CsIn3Br4 in Cmmm | DFT (PBEsol) | volume: 37.2 Å³/atom
triclinic CdSc2SeTe3 in P1 | DFT (r2SCAN) | lowest optical phonon at the zone centre (negative if imaginary): 39.75 cm⁻¹ | mean electronic relative permittivity: 6.407 | long-wavelength refractive index (mean over directions): 2.531
cubic molybdenum (Mo) in Im-3m | DFT (PBEsol) | resistivity at 300 K: 5.3 μΩ cm [expt.: resistivity = 5.2 μΩ cm (bulk)]
trigonal In3Ga3P4Sb2 in P3m1, +1.5% [11-20]/[1-100] shear strain | HISS+SOC (remark: doubtful: the result may have an error that comes from the set-up or the analysis) | energy relative to the unstrained cell: 1.114 meV/atom | shear stress: 0.860 GPa